Relaxed structures from a DFT study of these cases:
- an O vacancy with added 2 F near the interface of SiO2 on Si(001) (model 3)
- an O vacancy near the interface of SiO2 on Si(001) (model 3)

They can include metastable forms and reference structures, such as a clean host or a free molecule. Learned potentials proposed many of the starting structures, and made any amorphous part.

A periodic cell (F2H6O68Si133, charge +1, net moment 1 μB), relaxed in r2SCAN:
209
Lattice="10.8886 0 0 0 10.8886 0 0.5359 0.1607 30.0152" pbc="T T T"
O 2.811 8.2 0.145
O 8.318 2.714 0.229
Si 4.392 4.109 0.618
Si 1.658 7.107 0.592
Si 3.926 9.325 0.617
Si 1.284 1.288 0.7
Si 7.446 7.386 0.748
Si 9.135 9.105 0.727
Si 7.247 1.572 0.754
Si 9.435 3.781 0.812
Si 2.817 5.418 1.835
Si 8.32 5.527 1.943
Si 5.575 8.218 1.926
Si 2.828 0.043 1.959
Si 5.672 2.776 2.038
Si 0.088 8.215 1.95
Si 8.299 10.853 2.078
Si 0.043 2.625 2.159
Si 4.219 6.771 3.245
Si 4.228 1.393 3.312
Si 1.485 4.096 3.304
Si 1.452 9.576 3.329
Si 6.98 4.173 3.376
Si 9.71 6.798 3.353
Si 6.839 9.574 3.39
Si 9.629 1.274 3.501
Si 2.849 8.162 4.616
Si 5.531 0.049 4.747
Si 2.856 2.747 4.67
Si 8.288 2.748 4.737
Si 0.156 5.443 4.715
Si 5.557 5.478 4.703
Si 8.278 8.175 4.668
Si 0.144 10.856 4.8
Si 1.512 6.825 6.043
Si 4.173 9.526 6.042
Si 1.505 1.388 6.071
Si 6.914 1.401 6.09
Si 4.207 4.102 6.053
Si 9.674 4.087 6.077
Si 6.93 6.833 6.061
Si 9.63 9.501 6.088
Si 0.138 2.731 7.438
Si 5.559 2.756 7.434
Si 2.852 5.463 7.417
Si 8.294 5.454 7.411
Si 5.559 8.195 7.413
Si 11.015 8.154 7.419
Si 2.84 10.896 7.419
Si 8.288 10.905 7.425
Si 4.199 1.382 8.767
Si 9.657 1.37 8.796
Si 1.495 4.097 8.786
Si 6.936 4.105 8.79
Si 4.209 6.825 8.782
Si 9.663 6.795 8.779
Si 1.469 9.54 8.776
Si 6.916 9.557 8.782
Si 5.558 0.053 10.13
Si 2.855 2.733 10.142
Si 11.024 5.442 10.146
Si 5.568 5.462 10.142
Si 2.84 8.192 10.134
Si 8.283 8.161 10.104
Si 8.296 2.74 10.153
Si 11.015 10.893 10.155
Si 1.515 1.366 11.509
Si 6.903 1.401 11.516
Si 4.211 4.097 11.509
Si 9.672 4.089 11.518
Si 1.499 6.808 11.497
Si 6.93 6.818 11.493
Si 9.623 9.517 11.467
Si 4.213 9.574 11.476
Si 10.967 8.138 12.814
Si 5.581 8.228 12.811
Si 8.229 10.854 12.808
Si 11.032 2.699 12.859
Si 5.58 2.804 12.926
Si 8.269 5.436 12.858
Si 2.905 5.489 12.874
Si 2.864 10.893 12.896
Si 9.594 1.315 14.101
Si 1.46 9.46 14.147
Si 4.408 1.233 14.226
Si 1.452 4.176 14.175
Si 9.565 6.843 14.208
Si 4.279 6.902 14.208
Si 6.933 4.169 14.336
Si 6.911 9.521 14.253
Si 10.974 10.826 15.414
F 3.522 2.136 15.458
Si 8.277 2.645 15.528
Si 10.906 5.445 15.491
Si 2.818 8.15 15.541
Si 8.291 8.204 15.621
Si 5.795 5.824 15.651
Si 5.636 10.842 15.751
Si 2.661 3.641 16.111
O 1.082 1.023 16.163
Si 9.948 3.709 16.718
Si 1.609 6.547 16.756
Si 3.999 9.596 16.934
Si 9.526 9.707 16.863
Si 7.353 1.078 17.036
Si 4.466 4.67 17.065
Si 0.63 2.11 17.283
Si 6.97 7.163 17.275
O 8.447 10.815 17.41
O 2.015 2.972 17.459
H 3.087 10.557 17.617
O 5.412 3.509 17.686
H 9.624 4.155 18.079
O 1.119 7.057 18.226
O 10.121 8.915 18.162
F 3.876 5.481 18.313
Si 5.433 8.565 18.431
O 7.104 1.823 18.474
O 11.016 1.27 18.556
Si 6.488 3.266 18.874
O 7.598 4.448 18.949
O 9.581 6.421 19.003
Si 10.678 7.62 18.969
Si 8.001 6.02 19.165
O 6.03 9.871 19.249
O 4.867 7.56 19.589
Si 10.842 1.278 20.167
O 5.722 3.229 20.271
O 11.107 8.132 20.435
O 9.273 1.22 20.58
O 4.668 0.848 20.672
O 0.618 2.649 20.661
O 7.683 6.358 20.724
Si 5.644 10.455 20.727
O 0.656 10.805 20.714
O 3.197 2.978 20.985
Si 4.672 2.39 21.172
Si 4.578 7.721 21.181
O 1.567 5.009 21.393
Si 10.921 9.45 21.363
O 7.004 10.926 21.436
O 3.051 7.287 21.468
O 4.877 9.278 21.541
Si 1.736 3.387 21.559
O 9.321 9.679 21.552
Si 8.575 0.226 21.665
O 5.534 6.773 22.063
Si 7.014 6.147 22.197
Si 2.33 6.106 22.311
O 6.965 4.578 22.612
O 5.21 2.548 22.688
O 0.748 9.21 22.777
O 8.799 0.848 23.126
O 1.475 2.862 23.058
O 3.468 5.261 23.096
O 1.356 6.748 23.419
O 7.782 6.969 23.356
Si 6.196 3.499 23.56
H 1.921 3.267 23.81
Si 0.68 8.112 23.96
O 10.053 7.775 24.323
O 7.212 2.544 24.369
Si 8.077 1.184 24.526
O 5.32 4.328 24.639
Si 3.909 5.107 24.636
Si 8.609 7.228 24.724
O 7.137 10.807 24.943
O 2.724 4.198 25.282
O 4.043 6.551 25.333
O 1.417 8.694 25.252
O 8.731 5.817 25.524
O 9.271 1.437 25.581
O 7.943 8.367 25.672
O 5.419 8.813 25.72
Si 6.86 9.545 25.93
H 2.894 10.63 25.936
O 0.743 2.684 26.149
Si 4.529 7.645 26.427
Si 2.174 9.463 26.453
Si 2.023 3.564 26.595
Si 10.147 2.241 26.666
O 9.362 3.623 27.01
Si 8.971 5.199 27.002
O 3.237 8.381 27.07
O 3.115 2.62 27.316
O 5.293 4.151 27.409
O 6.914 10.16 27.435
O 5.394 6.83 27.538
O 1.624 4.786 27.565
O 1.097 9.967 27.556
O 5.374 1.446 27.723
O 10.181 6.047 27.702
O 7.602 5.369 27.835
O 10.365 1.207 27.902
Si 4.565 2.818 27.997
Si 6.018 5.442 28.097
Si 6.142 0.231 28.483
Si 0.582 5.532 28.545
Si 11.024 10.769 28.577
O 9.908 9.744 29.168
O 1.385 6.727 29.279
H 7.69 7.315 29.331
O 5.076 10.207 29.296
O 7.206 0.926 29.475
O 4.405 3.108 29.587
O 10.921 4.448 29.604
H 2.332 2.378 29.706
O 5.76 5.353 29.704
O 0.951 0.318 29.903

A periodic cell (F2H6O68Si133, charge +2), relaxed in HSE06:
209
Lattice="10.8886 0 0 0 10.8886 0 0.5359 0.1607 30.0152" pbc="T T T"
O 2.834 8.186 0.176
O 8.332 2.712 0.268
Si 4.411 4.115 0.629
Si 1.677 7.097 0.611
Si 3.947 9.311 0.64
Si 1.302 1.273 0.715
Si 7.263 1.567 0.775
Si 9.45 3.777 0.839
Si 7.474 7.378 0.783
Si 9.159 9.101 0.751
Si 2.841 5.417 1.854
Si 5.597 8.208 1.947
Si 2.841 0.026 1.976
Si 5.686 2.773 2.049
Si 8.341 5.519 1.976
Si 0.108 8.207 1.968
Si 8.317 10.847 2.094
Si 0.069 2.618 2.171
Si 4.244 1.384 3.317
Si 1.51 4.088 3.314
Si 4.242 6.763 3.261
Si 1.47 9.564 3.346
Si 6.995 4.164 3.391
Si 9.735 6.791 3.372
Si 6.861 9.567 3.402
Si 9.652 1.268 3.509
Si 2.872 8.153 4.624
Si 5.551 0.044 4.749
Si 2.877 2.737 4.674
Si 8.31 2.74 4.74
Si 0.185 5.434 4.723
Si 5.577 5.47 4.714
Si 8.3 8.169 4.674
Si 0.164 10.849 4.806
Si 1.54 6.816 6.047
Si 4.196 9.519 6.04
Si 1.526 1.38 6.071
Si 6.937 1.393 6.086
Si 4.227 4.091 6.055
Si 9.698 4.079 6.075
Si 6.953 6.825 6.062
Si 9.65 9.495 6.091
Si 0.16 2.724 7.433
Si 5.584 2.747 7.425
Si 8.321 5.445 7.404
Si 2.881 5.455 7.417
Si 0.15 8.145 7.411
Si 5.582 8.189 7.407
Si 2.862 10.885 7.411
Si 8.308 10.902 7.421
Si 4.222 1.373 8.748
Si 9.679 1.363 8.787
Si 1.514 4.096 8.776
Si 6.964 4.092 8.774
Si 4.245 6.812 8.777
Si 9.687 6.788 8.769
Si 1.496 9.525 8.763
Si 6.937 9.551 8.772
Si 2.883 2.733 10.111
Si 8.322 2.738 10.141
Si 11.042 5.438 10.139
Si 5.619 5.455 10.131
Si 2.858 8.166 10.117
Si 8.31 8.159 10.086
Si 5.573 10.932 10.111
Si 11.039 10.878 10.13
Si 9.654 9.504 11.448
Si 4.228 9.55 11.444
Si 1.533 1.369 11.458
Si 6.929 1.385 11.486
Si 4.241 4.096 11.472
Si 9.685 4.096 11.513
Si 1.518 6.795 11.495
Si 6.983 6.811 11.486
Si 11.043 2.683 12.812
Si 10.989 8.13 12.812
Si 5.606 8.208 12.773
Si 8.256 10.839 12.773
Si 2.85 10.875 12.83
Si 5.616 2.815 12.88
Si 2.932 5.464 12.853
Si 8.337 5.472 12.89
Si 4.49 1.139 14.064
Si 9.61 1.315 14.058
Si 1.505 4.102 14.138
Si 1.437 9.496 14.133
Si 4.29 6.895 14.174
Si 6.976 9.458 14.196
Si 6.958 4.186 14.301
Si 9.678 6.835 14.295
Si 10.931 10.84 15.43
F 3.595 1.959 15.485
Si 8.343 2.697 15.457
Si 2.872 8.242 15.471
Si 11.068 5.394 15.555
Si 5.818 5.84 15.633
Si 5.698 10.803 15.625
Si 8.317 8.207 15.657
Si 2.718 3.334 15.977
O 1.042 1.042 16.166
Si 9.972 3.719 16.754
Si 1.653 6.754 16.789
Si 7.274 1.192 16.882
Si 4.317 4.717 16.885
Si 4.051 9.663 16.874
Si 9.423 9.816 16.916
Si 0.63 2.102 17.327
Si 6.949 7.177 17.288
O 2.058 2.921 17.41
O 8.358 10.97 17.409
F 3.069 5.831 17.518
H 3.141 10.652 17.509
O 6.692 2.066 18.126
H 9.552 4.191 18.076
O 4.982 4.074 18.184
O 1.022 7.287 18.157
O 9.955 9.036 18.248
Si 5.39 8.574 18.413
O 11.052 1.252 18.594
Si 6.296 3.422 18.911
O 7.518 4.486 18.927
O 9.55 6.473 18.964
Si 10.577 7.732 18.986
Si 7.981 6.039 19.183
O 5.979 9.85 19.259
O 4.753 7.531 19.506
Si 10.856 1.262 20.207
O 5.813 3.082 20.378
O 11.055 8.163 20.45
O 9.278 1.2 20.579
O 0.646 2.624 20.689
O 4.638 0.776 20.779
O 7.733 6.323 20.756
Si 5.632 10.399 20.762
O 0.668 10.799 20.762
O 3.234 2.952 21.019
Si 4.545 7.652 21.131
Si 4.686 2.322 21.262
O 1.581 4.962 21.418
O 3.025 7.234 21.447
Si 10.924 9.459 21.426
O 7.014 10.872 21.411
O 4.894 9.182 21.532
Si 1.768 3.348 21.597
O 9.338 9.703 21.64
Si 8.568 0.236 21.689
O 5.516 6.667 21.939
Si 7.001 6.099 22.206
Si 2.321 6.074 22.335
O 6.956 4.537 22.632
O 5.202 2.508 22.775
O 0.783 9.186 22.81
O 8.74 0.917 23.121
O 1.512 2.812 23.087
O 3.467 5.262 23.126
O 1.339 6.721 23.423
O 7.684 6.946 23.392
Si 6.189 3.486 23.617
H 1.936 3.221 23.847
Si 0.648 8.07 23.976
O 9.997 7.743 24.221
O 7.2 2.555 24.45
Si 8.073 1.198 24.56
O 5.315 4.344 24.666
Si 3.902 5.113 24.669
Si 8.577 7.216 24.722
O 7.156 10.806 24.964
O 2.721 4.2 25.307
O 4.042 6.561 25.344
O 1.319 8.606 25.316
O 8.745 5.822 25.535
O 9.296 1.439 25.578
O 7.955 8.372 25.673
O 5.436 8.809 25.745
H 2.817 10.58 25.834
Si 6.872 9.545 25.952
O 0.754 2.681 26.18
Si 4.532 7.648 26.442
Si 2.135 9.434 26.444
Si 2.031 3.56 26.624
Si 10.154 2.239 26.68
O 9.365 3.62 27.012
Si 8.981 5.197 27.012
O 3.235 8.392 27.06
O 3.133 2.624 27.334
O 5.318 4.139 27.431
O 6.922 10.163 27.452
O 1.632 4.776 27.596
O 5.382 6.818 27.551
O 1.105 9.975 27.569
O 10.193 6.033 27.717
O 5.377 1.439 27.764
O 7.609 5.384 27.835
O 10.358 1.196 27.908
Si 4.578 2.817 28.021
Si 6.028 5.44 28.108
Si 6.156 0.227 28.511
Si 0.59 5.526 28.568
Si 11.029 10.768 28.59
O 9.928 9.735 29.194
O 1.398 6.714 29.307
O 5.107 10.195 29.332
H 7.725 7.291 29.369
O 7.221 0.923 29.499
O 4.408 3.122 29.605
O 10.925 4.455 29.634
H 2.381 2.356 29.735
O 5.779 5.352 29.715
O 0.953 0.328 29.912

A periodic cell (F2H6O68Si133, charge +2), relaxed in HSE06:
209
Lattice="10.8886 0 0 0 10.8886 0 0.5359 0.1607 30.0152" pbc="T T T"
O 2.821 8.184 0.177
O 8.317 2.709 0.268
Si 4.404 4.117 0.636
Si 1.667 7.095 0.618
Si 3.938 9.307 0.639
Si 1.293 1.272 0.722
Si 7.249 1.565 0.782
Si 9.438 3.772 0.84
Si 7.461 7.377 0.785
Si 9.147 9.101 0.753
Si 2.828 5.413 1.862
Si 2.83 0.021 1.979
Si 8.327 5.516 1.977
Si 0.093 8.203 1.973
Si 5.582 8.204 1.952
Si 5.671 2.77 2.059
Si 8.3 10.844 2.101
Si 0.049 2.61 2.175
Si 4.223 1.381 3.326
Si 1.488 4.082 3.318
Si 4.225 6.762 3.269
Si 6.979 4.164 3.399
Si 9.715 6.788 3.378
Si 1.454 9.562 3.351
Si 6.84 9.564 3.408
Si 9.63 1.265 3.518
Si 2.85 8.148 4.633
Si 2.847 2.729 4.683
Si 0.161 5.426 4.729
Si 5.556 5.467 4.723
Si 8.275 8.163 4.681
Si 5.527 0.037 4.758
Si 8.288 2.736 4.751
Si 0.141 10.844 4.813
Si 1.495 1.373 6.089
Si 6.908 1.39 6.095
Si 4.197 4.086 6.057
Si 9.673 4.075 6.089
Si 1.515 6.809 6.053
Si 6.927 6.824 6.076
Si 4.169 9.514 6.055
Si 9.623 9.492 6.095
Si 5.545 2.742 7.429
Si 2.851 5.444 7.424
Si 8.29 5.439 7.417
Si 11.009 8.138 7.411
Si 5.552 8.183 7.426
Si 2.829 10.875 7.429
Si 8.275 10.894 7.428
Si 11.013 2.715 7.456
Si 4.19 1.367 8.762
Si 9.628 1.357 8.807
Si 1.49 4.084 8.792
Si 6.916 4.091 8.779
Si 4.209 6.799 8.791
Si 9.658 6.79 8.775
Si 1.459 9.507 8.776
Si 6.905 9.553 8.79
Si 2.858 2.722 10.137
Si 11.013 5.436 10.14
Si 2.824 8.148 10.134
Si 8.276 8.153 10.098
Si 5.539 10.933 10.133
Si 10.994 10.862 10.136
Si 8.24 2.724 10.152
Si 5.577 5.446 10.154
Si 4.189 9.54 11.45
Si 1.493 1.341 11.458
Si 6.844 1.407 11.545
Si 4.225 4.075 11.514
Si 9.612 4.103 11.472
Si 1.492 6.769 11.522
Si 6.942 6.816 11.501
Si 9.606 9.501 11.471
Si 10.977 2.7 12.736
Si 10.95 8.108 12.817
Si 5.574 8.219 12.794
Si 8.188 10.841 12.786
Si 2.84 10.865 12.834
Si 2.891 5.413 12.889
Si 8.289 5.46 12.888
Si 5.511 2.775 12.998
Si 9.567 1.341 14.017
Si 1.462 3.99 14.125
Si 1.43 9.467 14.11
Si 4.28 6.874 14.183
Si 6.885 9.522 14.244
Si 4.174 1.269 14.3
Si 6.945 4.185 14.339
Si 9.636 6.815 14.288
Si 10.934 10.877 15.336
Si 2.496 2.392 15.542
Si 8.357 2.692 15.499
Si 11.033 5.333 15.51
Si 2.87 8.222 15.478
Si 8.342 8.285 15.631
Si 5.906 5.95 15.657
Si 5.584 10.884 15.68
F 4.011 3.722 15.862
O 1.107 1.198 15.969
Si 1.591 6.713 16.703
Si 10.004 3.712 16.822
Si 7.264 1.184 16.911
Si 4.009 9.641 16.918
Si 9.482 9.871 16.902
Si 4.497 4.812 16.971
O 2.277 2.739 17.189
Si 7.015 7.277 17.306
Si 0.748 2.16 17.35
F 3.032 5.528 17.39
O 8.377 10.971 17.419
H 3.049 10.575 17.573
O 1.058 7.215 18.126
O 6.76 2.076 18.181
H 9.591 4.162 18.154
O 10.061 9.053 18.195
O 5.011 4.052 18.25
Si 5.398 8.592 18.425
O 11.216 1.178 18.536
O 7.541 4.535 18.924
Si 6.359 3.429 18.956
O 9.579 6.508 18.969
Si 10.637 7.738 18.956
Si 8.008 6.088 19.193
O 5.974 9.885 19.248
O 4.807 7.529 19.529
Si 10.966 1.245 20.161
O 5.903 3.091 20.431
O 11.131 8.181 20.411
O 9.387 1.205 20.532
O 0.752 2.634 20.582
O 4.687 0.794 20.818
O 7.77 6.344 20.773
Si 5.683 10.42 20.764
O 0.767 10.799 20.758
O 3.31 2.988 21.005
Si 4.598 7.666 21.154
Si 4.748 2.342 21.288
O 7.093 10.895 21.346
O 1.637 4.981 21.388
Si 10.997 9.461 21.407
Si 1.829 3.366 21.549
O 3.074 7.26 21.473
O 4.971 9.194 21.547
Si 8.642 0.259 21.648
O 9.412 9.725 21.609
O 5.554 6.671 21.966
Si 7.044 6.115 22.226
Si 2.362 6.083 22.334
O 7.003 4.554 22.659
O 5.231 2.53 22.808
O 0.828 9.173 22.8
O 1.525 2.805 23.019
O 8.771 0.946 23.082
O 3.495 5.257 23.129
O 1.357 6.71 23.413
O 7.729 6.973 23.398
Si 6.229 3.506 23.642
H 1.921 3.2 23.802
Si 0.687 8.067 23.976
O 10.038 7.753 24.246
Si 8.11 1.198 24.535
O 7.239 2.56 24.458
O 5.349 4.365 24.684
Si 3.924 5.117 24.676
Si 8.613 7.23 24.738
O 7.195 10.801 24.935
O 2.743 4.201 25.307
O 4.05 6.57 25.344
O 1.379 8.609 25.302
O 9.336 1.426 25.549
O 8.758 5.827 25.538
O 7.989 8.384 25.687
O 5.466 8.806 25.73
Si 6.896 9.554 25.942
H 2.829 10.603 25.863
O 0.768 2.684 26.16
Si 4.556 7.654 26.439
Si 2.159 9.439 26.453
Si 2.04 3.564 26.62
Si 10.173 2.232 26.664
O 9.373 3.609 26.994
Si 8.986 5.186 27.012
O 3.269 8.408 27.066
O 3.13 2.622 27.338
O 5.311 4.139 27.435
O 6.924 10.184 27.436
O 5.404 6.818 27.544
O 1.629 4.774 27.593
O 1.103 9.953 27.567
O 10.192 6.024 27.721
O 5.369 1.439 27.768
O 7.613 5.361 27.834
O 10.373 1.188 27.891
Si 4.573 2.817 28.029
Si 6.032 5.435 28.111
Si 6.151 0.226 28.511
Si 0.588 5.517 28.574
Si 11.032 10.76 28.586
O 9.924 9.74 29.196
O 1.394 6.705 29.312
O 5.107 10.182 29.326
H 7.71 7.292 29.371
O 7.211 0.921 29.504
O 4.402 3.124 29.611
O 10.919 4.443 29.634
O 5.775 5.35 29.717
H 2.372 2.367 29.752
O 0.961 0.326 29.9

A periodic cell (F2H6O68Si133, charge +1, net moment 1 μB), relaxed in HSE06:
209
Lattice="10.8886 0 0 0 10.8886 0 0.5359 0.1607 30.0152" pbc="T T T"
O 2.823 8.18 0.18
O 8.321 2.701 0.28
Si 4.409 4.107 0.646
Si 1.668 7.089 0.623
Si 3.939 9.304 0.645
Si 1.29 1.277 0.733
Si 7.253 1.556 0.792
Si 7.465 7.371 0.798
Si 9.151 9.094 0.762
Si 9.437 3.769 0.855
Si 2.833 5.408 1.866
Si 2.828 0.017 1.984
Si 8.329 5.511 1.993
Si 0.098 8.195 1.981
Si 5.585 8.202 1.96
Si 5.676 2.761 2.068
Si 8.306 10.836 2.11
Si 0.055 2.614 2.191
Si 4.228 1.374 3.335
Si 1.5 4.082 3.332
Si 4.23 6.755 3.275
Si 6.984 4.153 3.409
Si 9.723 6.781 3.39
Si 1.459 9.553 3.358
Si 6.848 9.558 3.419
Si 9.639 1.258 3.525
Si 2.858 8.142 4.639
Si 2.861 2.728 4.697
Si 0.172 5.424 4.744
Si 5.562 5.459 4.729
Si 8.284 8.157 4.694
Si 5.535 0.032 4.768
Si 8.296 2.726 4.759
Si 0.149 10.835 4.82
Si 1.507 1.365 6.089
Si 6.919 1.382 6.109
Si 4.215 4.083 6.076
Si 9.685 4.063 6.093
Si 1.529 6.805 6.068
Si 6.935 6.812 6.081
Si 4.177 9.505 6.059
Si 9.633 9.485 6.11
Si 5.567 2.736 7.45
Si 2.87 5.446 7.442
Si 8.302 5.426 7.417
Si 0.134 8.134 7.429
Si 5.56 8.173 7.428
Si 2.841 10.87 7.431
Si 8.288 10.888 7.445
Si 0.139 2.702 7.456
Si 9.653 1.348 8.821
Si 4.202 1.356 8.768
Si 1.505 4.071 8.786
Si 6.949 4.081 8.801
Si 4.227 6.807 8.816
Si 9.67 6.769 8.775
Si 1.473 9.514 8.789
Si 6.91 9.537 8.793
Si 2.866 2.711 10.135
Si 11.027 5.412 10.134
Si 8.285 8.135 10.088
Si 5.547 10.917 10.138
Si 8.288 2.717 10.18
Si 5.606 5.442 10.163
Si 2.84 8.172 10.155
Si 11.012 10.86 10.164
Si 1.514 1.347 11.489
Si 6.878 1.378 11.529
Si 4.239 4.064 11.495
Si 9.68 4.078 11.522
Si 1.494 6.764 11.491
Si 6.976 6.803 11.517
Si 9.611 9.471 11.463
Si 4.19 9.57 11.501
Si 11.047 2.689 12.833
Si 2.909 5.433 12.839
Si 10.951 8.077 12.802
Si 5.588 8.213 12.789
Si 8.207 10.809 12.784
Si 5.547 2.758 12.949
Si 8.347 5.449 12.904
Si 2.85 10.915 12.909
Si 9.592 1.281 14.031
Si 1.406 9.446 14.082
Si 1.57 4.044 14.173
Si 4.269 6.864 14.154
Si 6.877 9.507 14.25
Si 4.211 1.37 14.349
Si 6.962 4.145 14.282
Si 9.669 6.805 14.336
Si 8.308 2.611 15.449
Si 2.834 8.198 15.398
Si 10.878 10.747 15.375
Si 11.071 5.308 15.542
Si 5.82 5.808 15.59
Si 8.248 8.183 15.65
Si 2.996 2.915 15.689
Si 5.552 10.86 15.68
O 1.053 0.855 16.127
Si 10.018 3.559 16.686
Si 4.397 4.465 16.681
Si 7.235 1.126 16.904
Si 3.949 9.582 16.871
Si 9.392 9.759 16.887
Si 0.788 2.005 17.238
O 2.296 2.643 17.183
Si 6.902 7.136 17.276
F 3.08 5.675 17.377
O 8.337 10.908 17.401
Si 1.369 5.855 17.466
H 3.024 10.513 17.57
H 9.573 4.024 18.008
O 5.04 3.961 18.057
O 6.773 1.996 18.206
O 1.043 7.254 18.172
O 9.985 9.03 18.229
Si 5.333 8.528 18.386
O 11.211 1.278 18.592
F 1.176 4.743 18.574
Si 6.325 3.388 18.881
O 7.54 4.463 18.908
O 9.549 6.472 18.938
Si 10.585 7.731 18.976
Si 7.979 6.023 19.15
O 5.928 9.823 19.213
O 4.742 7.5 19.525
Si 10.906 1.253 20.179
O 5.787 3.141 20.355
O 9.313 1.166 20.506
O 11.045 8.152 20.452
O 4.659 0.797 20.748
O 7.731 6.309 20.732
Si 5.627 10.399 20.71
O 0.63 2.603 20.77
O 0.692 10.782 20.758
O 3.228 2.952 21.026
Si 4.552 7.659 21.141
Si 4.692 2.341 21.236
O 7.031 10.855 21.329
Si 10.933 9.452 21.419
O 1.575 4.95 21.498
O 3.037 7.228 21.483
O 4.887 9.201 21.516
Si 8.578 0.235 21.626
Si 1.771 3.333 21.637
O 9.35 9.703 21.646
O 5.54 6.705 21.971
Si 7.021 6.109 22.191
Si 2.34 6.07 22.375
O 6.964 4.552 22.638
O 5.219 2.515 22.752
O 0.788 9.172 22.806
O 8.714 0.938 23.058
O 1.569 2.782 23.133
O 3.499 5.261 23.151
O 7.743 6.947 23.367
O 1.378 6.725 23.479
Si 6.199 3.487 23.606
H 1.991 3.215 23.88
Si 0.675 8.082 23.993
O 10.034 7.743 24.278
O 7.208 2.551 24.439
Si 8.086 1.196 24.516
O 5.333 4.323 24.682
Si 3.929 5.106 24.691
Si 8.597 7.213 24.72
O 7.182 10.8 24.948
O 2.741 4.205 25.335
O 1.359 8.659 25.312
O 4.072 6.552 25.369
O 9.326 1.437 25.519
O 8.736 5.815 25.535
O 7.956 8.364 25.667
O 5.444 8.815 25.755
Si 6.885 9.549 25.945
H 2.858 10.607 25.909
O 0.764 2.677 26.184
Si 4.551 7.649 26.46
Si 2.16 9.447 26.472
Si 2.038 3.555 26.639
Si 10.158 2.224 26.652
O 9.36 3.601 26.99
Si 8.979 5.18 27.006
O 3.249 8.386 27.076
O 3.134 2.611 27.349
O 5.309 4.141 27.444
O 6.93 10.173 27.445
O 1.634 4.76 27.62
O 5.404 6.823 27.571
O 1.114 9.963 27.594
O 10.195 6.011 27.709
O 5.38 1.436 27.773
O 7.614 5.359 27.842
O 10.341 1.169 27.874
Si 4.58 2.812 28.034
Si 6.034 5.434 28.123
Si 6.158 0.219 28.516
Si 0.582 5.513 28.58
Si 11.02 10.764 28.593
O 9.923 9.731 29.204
O 1.385 6.705 29.317
O 5.108 10.179 29.329
H 7.718 7.283 29.383
O 7.217 0.912 29.511
O 4.41 3.115 29.617
O 10.905 4.446 29.642
O 5.783 5.341 29.729
H 2.38 2.366 29.763
O 0.93 0.355 29.908
